DFT results

hexagonal La2O3, Zr_La–F_O, charge -1, spin 1/2, on the O site with 6 La at a mean 2.73 Å, about C1 symmetry, nucleus: La with 6 O at 2.35 to 2.93 Å and 1 F at 2.77 Å, with the most spin | PBEsol on HSE06 geometries (remark: the cell is far too small for this state; the isotropic part lacks core polarization) | ¹³⁹La isotropic hyperfine coupling constant: 33.7 MHz | b(¹³⁹La) (A∥ = a_iso + 2b): 7.99 MHz